Computed values

As₅P₃ (P3m1) was studied in LDA (remark: doubtful: it includes the strain energy of another functional's geometry), where its ΔH_mix from the P3̄m1 end members P and As equals 30.32 meV per atom.